Calculated properties

When YScPt4Al2 in P-6m2 is calculated with r2SCAN meta-GGA, the plasma frequency ωp is 4.61 eV, the rms band velocity at the Fermi level is 5.52 ×10⁵ m/s, the ρλ is 14.0 ×10⁻¹⁶ Ω m², the minimum plasma energy ħω_p is 3.60 eV, the maximum plasma frequency is 5.03 eV and the best-axis ρλ is 12.0 ×10⁻¹⁶ Ω m².
We ran r2SCAN meta-GGA on HfNiPdZn in I-4m2 and found that its plasma frequency ωp is 2.34 eV, its rms band velocity at the Fermi level is 3.03 ×10⁵ m/s, its ρλ is 36.6 ×10⁻¹⁶ Ω m², its minimum plasma energy ħω_p is 1.78 eV, its maximum plasma frequency is 2.57 eV and its best-axis ρλ is 35.1 ×10⁻¹⁶ Ω m².
We ran r2SCAN meta-GGA on La2YPt9 in R-3m and found that its plasma frequency ωp is 3.06 eV, its rms band velocity at the Fermi level is 2.72 ×10⁵ m/s, its ρλ is 16.5 ×10⁻¹⁶ Ω m², its minimum plasma energy ħω_p is 2.32 eV, its maximum plasma frequency is 3.37 eV and its best-axis ρλ is 14.1 ×10⁻¹⁶ Ω m².
When Sr2Ir4InSb3 in P-4m2 is calculated with r2SCAN meta-GGA, the plasma frequency ωp is 3.19 eV, the rms band velocity at the Fermi level is 4.24 ×10⁵ m/s, the ρλ is 22.3 ×10⁻¹⁶ Ω m², the minimum plasma energy ħω_p is 1.96 eV, the maximum plasma frequency is 3.65 eV and the best-axis ρλ is 16.9 ×10⁻¹⁶ Ω m².
We ran r2SCAN meta-GGA on AgCoSe2 in P21/m and found that its plasma frequency ωp is 0.25 eV, its rms band velocity at the Fermi level is 1.57 ×10⁵ m/s, its minimum plasma energy ħω_p is 0.23 eV and its maximum plasma frequency is 0.26 eV.
When BaPtZnGe2 in I-4m2 is calculated with r2SCAN meta-GGA, the plasma frequency ωp is 4.53 eV, the rms band velocity at the Fermi level is 6.69 ×10⁵ m/s, the ρλ is 16.6 ×10⁻¹⁶ Ω m², the minimum plasma energy ħω_p is 4.10 eV, the maximum plasma frequency is 4.73 eV and the best-axis ρλ is 15.0 ×10⁻¹⁶ Ω m².
We ran r2SCAN meta-GGA on La4C5 in Pbam and found that its plasma frequency ωp is 2.65 eV, its rms band velocity at the Fermi level is 3.42 ×10⁵ m/s, its ρλ is 25.4 ×10⁻¹⁶ Ω m², its minimum plasma energy ħω_p is 2.15 eV, its maximum plasma frequency is 2.87 eV and its best-axis ρλ is 19.6 ×10⁻¹⁶ Ω m².
We ran r2SCAN meta-GGA on ThRuAl in Pnma and found that its plasma frequency ωp is 3.33 eV, its rms band velocity at the Fermi level is 4.27 ×10⁵ m/s, its ρλ is 20.1 ×10⁻¹⁶ Ω m², its minimum plasma energy ħω_p is 2.05 eV, its maximum plasma frequency is 3.88 eV and its best-axis ρλ is 15.1 ×10⁻¹⁶ Ω m².